Relaxed structures from a DFT study of Ag on C's site in C (Fd-3m)

They can include metastable forms, forms that only their symmetry keeps from distorting, and reference structures, such as a clean host or a free molecule. Many lattices were held, and may come from another functional. Learned potentials proposed many of the starting structures, and made any amorphous part.

A supercell with the defect (1 Ag and 215 C atoms, charge -1), relaxed in HSE06:
216
Lattice="0 0 10.6793 0 -10.6793 0 10.6793 0 0" pbc="T T T"
C 4.2 -6.916 0.251
C 2.03 -4.66 0.258
C 0.438 -10.24 0.443
C 4.008 -10.242 0.442
C 7.577 -10.245 0.445
C 2.225 -8.475 0.443
C 5.83 -8.505 0.447
C 9.342 -8.458 0.444
C 7.568 -6.677 0.443
C 9.341 -4.892 0.443
C 0.4 -3.066 0.448
C 4.005 -3.095 0.445
C 7.567 -3.111 0.445
C 2.221 -1.328 0.442
C 5.791 -1.33 0.444
C 9.333 -1.325 0.445
C 0.442 -6.673 0.451
C 5.786 -4.897 0.452
C 3.115 -9.356 1.334
C 6.7 -9.37 1.333
C 10.212 -9.367 1.337
C 4.941 -7.627 1.31
C 8.455 -7.566 1.335
Ag 3.124 -5.785 1.323
C 6.676 -5.785 1.335
C 10.232 -5.784 1.335
C 8.454 -4.003 1.335
C 1.288 -3.944 1.312
C 3.114 -2.213 1.336
C 6.697 -2.202 1.337
C 10.21 -2.2 1.333
C 1.331 -0.445 1.335
C 4.899 -0.446 1.335
C 8.455 -0.445 1.335
C 1.294 -7.621 1.358
C 4.936 -3.947 1.36
C 2.222 -10.241 2.228
C 5.792 -10.241 2.226
C 9.334 -10.243 2.225
C 0.404 -8.5 2.223
C 4.008 -8.475 2.225
C 7.568 -8.459 2.225
C 5.787 -6.675 2.218
C 9.342 -6.676 2.227
C 0.442 -4.894 2.219
C 7.567 -4.893 2.227
C 2.222 -3.094 2.227
C 5.826 -3.069 2.224
C 9.341 -3.11 2.225
C 0.437 -1.328 2.227
C 4.007 -1.328 2.228
C 7.575 -1.326 2.225
C 2.038 -6.901 2.412
C 4.192 -4.662 2.418
C 1.327 -9.363 3.123
C 4.896 -9.352 3.116
C 8.452 -9.347 3.118
C 6.674 -7.563 3.113
C 10.221 -7.574 3.12
C 1.308 -5.811 3.142
C 4.922 -5.756 3.144
C 8.454 -5.785 3.116
C 6.689 -3.995 3.12
C 10.235 -4.006 3.114
C 1.333 -2.216 3.117
C 4.903 -2.205 3.124
C 8.457 -2.222 3.118
C 3.115 -0.445 3.119
C 6.68 -0.444 3.118
C 10.229 -0.446 3.118
C 3.093 -7.621 3.156
C 3.137 -3.945 3.16
C 0.44 -10.241 4.01
C 4.007 -10.24 4.012
C 7.565 -10.233 4.006
C 2.227 -8.5 4.045
C 5.783 -8.454 4.003
C 9.338 -8.458 4.009
C 0.414 -6.676 4.035
C 3.999 -6.673 4.007
C 7.566 -6.675 4.008
C 2.231 -4.894 4.008
C 5.816 -4.892 4.037
C 9.342 -4.894 4.008
C 0.446 -3.115 4.004
C 4.002 -3.067 4.049
C 7.571 -3.111 4.009
C 2.223 -1.328 4.012
C 5.79 -1.327 4.011
C 9.345 -1.336 4.007
C 3.113 -9.367 4.917
C 6.675 -9.344 4.894
C 10.232 -9.346 4.897
C 1.33 -7.573 4.908
C 4.893 -7.563 4.893
C 8.452 -7.566 4.897
C 3.115 -5.784 4.896
C 6.691 -5.782 4.911
C 10.219 -5.787 4.91
C 1.336 -4.006 4.894
C 4.9 -3.995 4.91
C 8.457 -4.003 4.897
C 3.116 -2.2 4.919
C 6.677 -2.223 4.898
C 10.234 -2.225 4.895
C 1.331 -0.446 4.9
C 4.898 -0.443 4.9
C 8.454 -0.445 4.896
C 2.225 -10.243 5.795
C 5.787 -10.233 5.784
C 9.344 -10.235 5.786
C 0.441 -8.458 5.791
C 4.005 -8.458 5.787
C 7.564 -8.455 5.784
C 2.223 -6.676 5.788
C 5.788 -6.675 5.786
C 9.338 -6.675 5.792
C 0.442 -4.894 5.787
C 4.006 -4.893 5.788
C 7.572 -4.895 5.792
C 2.224 -3.111 5.788
C 5.789 -3.111 5.792
C 9.345 -3.114 5.784
C 0.443 -1.336 5.785
C 4.005 -1.325 5.796
C 7.566 -1.334 5.786
C 1.332 -9.347 6.677
C 4.898 -9.347 6.671
C 8.455 -9.345 6.674
C 3.115 -7.566 6.674
C 6.677 -7.567 6.672
C 10.232 -7.566 6.677
C 1.334 -5.785 6.675
C 4.896 -5.785 6.675
C 8.455 -5.785 6.674
C 3.115 -4.003 6.675
C 6.677 -4.003 6.677
C 10.232 -4.003 6.672
C 1.332 -2.222 6.672
C 4.897 -2.223 6.678
C 8.454 -2.224 6.675
C 3.115 -0.445 6.674
C 6.676 -0.445 6.675
C 10.233 -0.445 6.674
C 0.443 -10.233 7.564
C 4.005 -10.245 7.553
C 7.566 -10.235 7.563
C 2.225 -8.459 7.561
C 5.789 -8.459 7.557
C 9.345 -8.455 7.565
C 0.442 -6.674 7.563
C 4.007 -6.677 7.562
C 7.573 -6.675 7.557
C 2.223 -4.893 7.562
C 5.787 -4.895 7.563
C 9.337 -4.894 7.557
C 0.44 -3.111 7.558
C 4.005 -3.111 7.563
C 7.564 -3.114 7.565
C 2.224 -1.325 7.554
C 5.786 -1.337 7.565
C 9.343 -1.334 7.563
C 3.117 -9.37 8.43
C 4.901 -7.576 8.439
C 6.691 -5.789 8.438
C 10.218 -5.781 8.438
C 1.329 -3.995 8.441
C 3.112 -2.202 8.432
C 1.331 -0.444 8.449
C 4.898 -0.448 8.449
C 6.678 -9.347 8.451
C 10.235 -9.344 8.454
C 1.337 -7.563 8.456
C 8.457 -7.567 8.451
C 3.115 -5.785 8.453
C 4.892 -4.007 8.457
C 8.452 -4.003 8.452
C 6.674 -2.227 8.455
C 10.231 -2.223 8.452
C 8.454 -0.445 8.453
C 2.224 -10.241 9.337
C 5.791 -10.244 9.338
C 9.345 -10.233 9.342
C 0.447 -8.454 9.346
C 4.004 -8.504 9.3
C 7.572 -8.459 9.34
C 2.232 -6.674 9.343
C 5.817 -6.678 9.312
C 9.343 -6.675 9.341
C 0.413 -4.892 9.313
C 3.998 -4.897 9.344
C 7.566 -4.895 9.342
C 2.226 -3.068 9.303
C 5.782 -3.116 9.347
C 9.337 -3.111 9.34
C 0.439 -1.327 9.339
C 4.006 -1.33 9.338
C 7.564 -1.337 9.343
C 1.334 -9.352 10.233
C 4.905 -9.367 10.225
C 8.458 -9.347 10.231
C 3.141 -7.627 10.189
C 6.69 -7.576 10.229
C 10.236 -7.563 10.236
C 1.306 -5.756 10.207
C 4.924 -5.817 10.206
C 8.454 -5.785 10.233
C 6.673 -4.007 10.236
C 10.219 -3.994 10.229
C 3.089 -3.947 10.193
C 1.325 -2.204 10.226
C 4.895 -2.218 10.234
C 8.451 -2.223 10.232
C 3.115 -0.446 10.23
C 6.68 -0.448 10.231
C 10.229 -0.443 10.231
